Computed values

compound  symmetry  functional  result
InV2O6  C2  r2SCAN+U  magnetisation 0.12 T
C11H12F2O4  C2  r2SCAN+rVV10 shifted to the HSE06 gap  onset of direct absorption at 1 per μm 5.15 eV; theoretical onset above band gap 0.19 eV; onset of direct absorption at 10 per μm 5.19 eV; direct absorption at 589 nm 0.00 per μm; efficiency of an ideal solar cell 0.5 μm thick by direct absorption 0.0 %
Ta5Mo4Rh  P4/mmm  r2SCAN  mean Bader basin volume (Ta) 15.1 Å³; mean Bader basin volume (Mo) 17.6 Å³; mean Bader basin volume (Rh) 18.9 Å³
Rh3InSnS2  R-3m  r2SCAN  field gradient Vzz (Sn) -29.9 ×10²¹ V/m²; field gradient's asymmetry (Sn) 0.00; field gradient Vzz (S) -4.83 ×10²¹ V/m²; field gradient's asymmetry (S) 0.00; quadrupole coupling size (S) 8.10 MHz; highest NQR line (S) 4.05 MHz
Sc$_{2}$RuAuC  P4/mmm, no. 123  r2SCAN  nearest neighbours (Ru–C) 1.93 Å; nearest neighbours (Sc–C) 2.27 Å; nearest neighbours (Sc–Au) 2.98 Å
La$_{4}$RhPd$_{3}$  Pmm2, no. 25  r2SCAN  resistivity times mean free path along worst axis 22.8 ×10⁻¹⁶ Ω m²
RbCuRuCl6  C2, monoclinic  r2SCAN+rVV10 shifted to the HSE06 gap  refractive index at long wavelengths 2.09; electronic permittivity 4.36; birefringence at long wavelengths 0.433; birefringence at 589 nm 1.427; onset of direct absorption at 1 per μm 1.80 eV; theoretical onset above band gap 0.06 eV
Ti$_{2}$VIr  P4$_{2}$/mmc, no. 131  r2SCAN  mean Bader charge (Ti) 1.06 e; mean Bader charge (V) 0.63 e; mean Bader charge (Ir) -2.74 e
ordered V$_{3}$Ga$_{0.5}$Al$_{0.5}$  Amm2, no. 38  r2SCAN  states at the Fermi level per eV per atom of its element (V 3d) 0.56; states at the Fermi level per eV per atom of its element (Ga 4s) 0.009; states at the Fermi level per eV per atom of its element (Ga 4p) 0.094; states at the Fermi level per eV per atom of its element (Al 3p) 0.10
YBiO$_{4}$  C2/c, no. 15  r2SCAN  field gradient Vzz (Y) -4.12 ×10²¹ V/m²; field gradient's asymmetry (Y) 0.11; field gradient Vzz (Bi) -19.7 ×10²¹ V/m²; field gradient's asymmetry (Bi) 0.00; quadrupole coupling size (Bi) 201 MHz; highest NQR line (Bi) 33.4 MHz
Y$_{4}$Pt$_{2}$Ga$_{5}$  P2/m, no. 10  r2SCAN  width of hyperbolic range 0.00 eV; mean interband ε2 from 800 to 2500 nm 44
Ba2ZnReO6  Fm-3m  r2SCAN  elastic constant (C11) 201 GPa; elastic constant (C12) 118 GPa; elastic constant (C44) 65.1 GPa
Sr2IrGa  R3m  r2SCAN+rVV10  nearest neighbours (Ir–Ga) 2.48 Å; nearest neighbours (Sr–Ga) 3.23 Å; nearest neighbours (Sr–Ir) 3.23 Å
Ca$_{8}$In$_{2}$Ga  C2/m, no. 12  r2SCAN  nearest neighbours (Ca–Ga) 3.11 Å; nearest neighbours (Ca–In) 3.20 Å
SrCu$_{3}$  Pmmn, no. 59  r2SCAN  permittivity at 633 nm (ε1) -8.8; permittivity at 633 nm (ε2) 9.2
Na$_{2}$BiAtO$_{6}$  P2$_{1}$/c, no. 14  r2SCAN shifted to the HSE06 gap  refractive index at 589 nm (nearly perpendicular to the bc plane) 3.43; refractive index at 589 nm (at 10° from c) 3.74; refractive index at 589 nm (along b) 3.87
ScMgRh$_{4}$In$_{2}$  P4/mmm, no. 123  r2SCAN  resistivity times mean free path along worst axis 24.0 ×10⁻¹⁶ Ω m²
Cs2CdPdCl6  I4/mmm  r2SCAN+rVV10  hole mass (in the ab plane) 1.8 m_e; hole mass (along c) 0.85 m_e
CrMn$_{5}$Co$_{2}$  I4/mmm, no. 139  r2SCAN  field gradient Vzz (Cr) 1.29 ×10²¹ V/m²; field gradient's asymmetry (Cr) 0.00; quadrupole coupling size (Cr) 4.67 MHz; highest NQR line (Cr) 2.34 MHz; field gradient Vzz (Co) 1.75 ×10²¹ V/m²; field gradient's asymmetry (Co) 0.53
SrCuF$_{4}$  I4$_{1}$/a, no. 88  r2SCAN  hole mass (in the ab plane) 29 m_e
Sc$_{2}$Fe  P-1, no. 2  r2SCAN  formation energy 0.0 eV/atom
La2CoP  Amm2  r2SCAN  theoretical band gap 0.0 eV
La$_{2}$Ir$_{4}$CuP$_{3}$  P-4m2, no. 115  r2SCAN  states at Fermi level with spin-orbit coupling 0.33 per eV per atom; cohesive energy with spin-orbit coupling 5.69 eV/atom
Zn$_{2}$FeCr$_{3}$O$_{8}$  R-3m, no. 166  r2SCAN+U  electrons per atom (filled shells, Zn 3d) 9.9; band centre from the valence band top (filled shells, Zn 3d) -5.10 eV; electrons per atom (filled shells, Fe 3d) 5.6; band centre from the valence band top (filled shells, Fe 3d) -6.18 eV; electrons per atom (filled shells, Cr 3d) 4.1; band centre from the valence band top (filled shells, Cr 3d) -2.18 eV
LaYAs  I4/mmm, no. 139  r2SCAN+rVV10  unscreened plasma energy of free electrons 3.91 eV; least unscreened plasma energy over polarisations 1.97 eV; lowest plasmon 12.84 eV; plasmonic quality −ε1/ε2 at 633 nm 0.00; sunlight absorbed by an opaque piece 46 %; daylight through a 10 nm film 41 %
NiPt6Cu  C2/m  r2SCAN  nearest neighbours (Ni–Pt) 2.69 Å; nearest neighbours (Pt–Cu) 2.71 Å
Na$_{3}$Sc$_{3}$TeS$_{8}$  R-3m, no. 166  r2SCAN shifted to the HSE06 gap  theoretical onset above band gap 0.31 eV; onset of direct absorption at 10 per μm 2.65 eV; direct absorption at 589 nm 0.00 per μm; efficiency of an ideal solar cell 0.5 μm thick by direct absorption 9.3 %
NaUO(PO4)  C2/c  HSE06  theoretical least direct gap 3.54 eV
Sc$_{6}$P$_{3}$Se$_{2}$S  C2/m, no. 12  r2SCAN  elastic constant (C46) -7.8 GPa
MnPd5Sb  P4/mmm  r2SCAN  plasma frequency 4.90 eV; rms Fermi velocity 7.69 ×10⁵ m/s; resistivity times mean free path 16.6 ×10⁻¹⁶ Ω m²; lowest plasma frequency 4.54 eV; highest plasma frequency 5.54 eV; resistivity times mean free path along best axis 13.3 ×10⁻¹⁶ Ω m²
Ni$_{2}$FeGa  Fm-3m, no. 225  r2SCAN  absorption of a small sphere in water (400 to 700 nm) 16 μm²/μm³; absorption of a small sphere in water (700 to 1350 nm) 8.2 μm²/μm³
Ti$_{4}$AgBi  Cmmm, no. 65  r2SCAN  resistivity times mean free path along worst axis 108 ×10⁻¹⁶ Ω m²